Computed values

- AmI3 [No. 176]: PBEsol elastic constant C44 19.54 GPa, largest spin moment on one atom 6.154 μB, Poisson's ratio (Hill average) 0.275, longitudinal speed of sound in a polycrystal 2.208 km/s, transverse speed of sound in a polycrystal 1.231 km/s, elastic Debye temperature 123.5 K
- PtS2 [No. 164], on the lattice of NiS2: r²SCAN+D3(BJ) elastic constant C44 91.64 GPa, Poisson's ratio (Hill average) 0.264
- AsBa2GaPd6 [No. 166]: PET-OMat-S (machine-learned potential) elastic constant C44 16.09 GPa, Poisson's ratio (Hill average) 0.379, longitudinal speed of sound in a polycrystal 3.663 km/s, transverse speed of sound in a polycrystal 1.615 km/s, elastic Debye temperature 192.1 K
- AuO2Sc [No. 166]: SevenNet-l3i5 (machine-learned potential) elastic constant C44 18.78 GPa, Poisson's ratio (Hill average) 0.378, longitudinal speed of sound in a polycrystal 4.737 km/s, transverse speed of sound in a polycrystal 2.099 km/s, elastic Debye temperature 290.7 K
- BaSiZn2 [No. 160]: PET-OMat-S (machine-learned potential) elastic constant C44 28.33 GPa, Poisson's ratio (Hill average) 0.268, longitudinal speed of sound in a polycrystal 3.754 km/s, transverse speed of sound in a polycrystal 2.113 km/s, elastic Debye temperature 240.4 K
- Al4CoNi2Pt [No. 107]: PET-OMat-S (machine-learned potential) elastic constant C44 108.4 GPa, Poisson's ratio (Hill average) 0.356, longitudinal speed of sound in a polycrystal 5.443 km/s, transverse speed of sound in a polycrystal 2.571 km/s, elastic Debye temperature 369.3 K
- rock-salt InP: BLYP elastic constant C44 23.99 GPa, Poisson's ratio (Hill average) 0.276, longitudinal speed of sound in a polycrystal 4.240 km/s, transverse speed of sound in a polycrystal 2.360 km/s, elastic Debye temperature 272.9 K; vs lab value: InP (F-43m): Poisson's ratio = 0.36, longitudinal speed of sound = 4.99 km/s, Debye temperature = 425 K; InP (zincblende, F-43m): transverse speed of sound = 3.1 km/s (300 K)
- MnPt5Zn4 [No. 123]: MACE-MPA-0 (machine-learned potential) elastic constant C44 83.33 GPa, Poisson's ratio (Hill average) 0.332, longitudinal speed of sound in a polycrystal 4.273 km/s, transverse speed of sound in a polycrystal 2.143 km/s, elastic Debye temperature 292.5 K
- SrLa3Mg4 [P4/mmm]: PET-OMat-S (machine-learned potential) elastic constant C44 27.77 GPa, Poisson's ratio (Hill average) 0.283, longitudinal speed of sound in a polycrystal 3.556 km/s, transverse speed of sound in a polycrystal 1.958 km/s, elastic Debye temperature 203.7 K
- AgAuSn [F-43m]: PBEsol elastic constant C44 10.19 GPa, Poisson's ratio (Hill average) 0.461, longitudinal speed of sound in a polycrystal 3.037 km/s, transverse speed of sound in a polycrystal 0.814 km/s, elastic Debye temperature 99.03 K
- In4Pd [No. 88]: PET-OMat-S (machine-learned potential) elastic constant C44 12.57 GPa, Poisson's ratio (Hill average) 0.388, longitudinal speed of sound in a polycrystal 2.797 km/s, transverse speed of sound in a polycrystal 1.199 km/s, elastic Debye temperature 138.2 K
- LiRhSe2 [No. 164], at 4 GPa: PET-OMat-S (machine-learned potential) elastic constant C44 40.29 GPa, Poisson's ratio (Hill average) 0.294, longitudinal speed of sound in a polycrystal 4.533 km/s, transverse speed of sound in a polycrystal 2.449 km/s, elastic Debye temperature 316.0 K